* Ba₂TeSe₃ in Immm, no. 71, neutral Se vacancy, Se-rich chemical potentials: r2SCAN+rVV10 formation enthalpy 0.92 eV
* RbSr₂Nb₃O₁₀ in P4/mbm, no. 127, neutral O vacancy, O-rich chemical potentials: r2SCAN meta-GGA formation enthalpy 4.39 eV
* Bi₂SbTe₂S in P-3m1, no. 164, neutral Sb vacancy, Sb-rich chemical potentials: r2SCAN+rVV10 formation enthalpy 1.92 eV
* cadmium metagermanate ilmenite in R-3, no. 148, neutral O vacancy, O-rich chemical potentials: HSE06 hybrid DFT formation enthalpy 4.01 eV
* BaHf₄S₈ in R-3m, no. 166, neutral S vacancy, S-rich chemical potentials: r2SCAN+rVV10 formation enthalpy 4.46 eV
* SrCa₃O₄ in Pm-3m, no. 221, neutral O vacancy, O-rich chemical potentials: r2SCAN meta-GGA formation enthalpy 7.02 eV
* Ag₂GeTeO₆ in R3, no. 146, neutral O vacancy, O-rich chemical potentials: r2SCAN meta-GGA formation enthalpy 2.19 eV
* Ni₁₅O₁₆ in R-3m, no. 166, neutral O vacancy, O-rich chemical potentials: r2SCAN meta-GGA formation enthalpy 2.86 eV
* GdFe₂Si₂ in I4/mmm, no. 139, neutral Fe vacancy, Fe-rich chemical potentials: r2SCAN meta-GGA formation enthalpy 1.78 eV
* Sb₂AsSe₂ in C2/m, no. 12, neutral Se vacancy, Se-rich chemical potentials: r2SCAN meta-GGA formation enthalpy 1.34 eV
* BiInS2 in R-3m, neutral Bi vacancy, Bi-rich: r2SCAN+rVV10 formation enthalpy 1.06 eV
* Cs₂HgF in C2/m, no. 12, neutral F vacancy, F-rich chemical potentials: r2SCAN+rVV10 formation enthalpy 5.92 eV
* Al₂VO₅ in C2/c, no. 15, neutral Al vacancy, Al-rich chemical potentials: r2SCAN meta-GGA formation enthalpy 7.25 eV
* Ba₅Si₂N₆ in P2₁2₁2₁, no. 19, neutral N vacancy, N-rich chemical potentials: r2SCAN meta-GGA formation enthalpy 2.91 eV
* Y₄CuTe₃ in R-3m, no. 166, neutral Cu vacancy, Cu-rich chemical potentials: r2SCAN+rVV10 formation enthalpy 0.50 eV
* PrIr2Sb2 in P4/nmm, neutral Pr vacancy, Pr-rich: r2SCAN meta-GGA formation enthalpy 4.11 eV
* Ba₃Zn₆Si₄TeO₂₀ in C2/m, no. 12, neutral Zn vacancy, Zn-rich chemical potentials: r2SCAN meta-GGA formation enthalpy 6.50 eV
* Ag₂InGaO₄ in P2/m, no. 10, neutral O vacancy, O-rich chemical potentials: r2SCAN meta-GGA formation enthalpy 3.42 eV
* CrNbO₄ (chromium orthoniobate) in Pbcn, no. 60, neutral O vacancy, O-rich chemical potentials: r2SCAN meta-GGA formation enthalpy 5.42 eV
* NaTb₃Se₄ in Pm-3m, no. 221, neutral Se vacancy, Se-rich chemical potentials: r2SCAN+rVV10 formation enthalpy 4.72 eV
* Mg₃ZnTe₄ in I-42m, no. 121, neutral Te vacancy, Te-rich chemical potentials: r2SCAN+rVV10 formation enthalpy 3.83 eV
* Ag₂GaBSe₄ in I-4, no. 82, neutral Ag vacancy, Ag-rich chemical potentials: r2SCAN meta-GGA formation enthalpy 0.48 eV
* orthorhombic holmium orthochromite, neutral O vacancy, O-rich chemical potentials: r2SCAN+U formation enthalpy 5.86 eV
* Ca₄ZrN₄ in P-1, no. 2, neutral N vacancy, N-rich chemical potentials: r2SCAN meta-GGA formation enthalpy 2.83 eV
* BiTiNbO₆ in P1, no. 1, neutral O vacancy, O-rich chemical potentials: r2SCAN+U formation enthalpy 4.54 eV
* CdZn₄Te₄Se in Imm2, no. 44, neutral Cd vacancy, Cd-rich chemical potentials: r2SCAN+rVV10 formation enthalpy 2.71 eV
* ZnTi₆N₄ in Cmcm, no. 63, neutral N vacancy, N-rich chemical potentials: r2SCAN meta-GGA formation enthalpy 3.77 eV
* Ga₂AlN₃ in Cmc2₁, no. 36, neutral N vacancy, N-rich chemical potentials: r2SCAN meta-GGA formation enthalpy 4.75 eV
* BaCuS3 in P21/c, neutral Cu vacancy, Cu-rich: r2SCAN meta-GGA formation enthalpy 0.12 eV
* La4Se7S in P1, neutral La vacancy, La-rich: r2SCAN+rVV10 formation enthalpy 6.94 eV
* Bi₄GeSe₇ in P-3m1, no. 164, neutral Se vacancy, Se-rich chemical potentials: HSE06+D3 formation enthalpy 1.93 eV
* Tl₃BiTe in P2₁/m, no. 11, neutral Te vacancy, Te-rich chemical potentials: r2SCAN+rVV10 formation enthalpy 2.00 eV